- In2N (P63mc): DFT-PBEsol frequency of the lowest Γ-point optical mode (negative values denote imaginary frequencies) 34.95 cm-1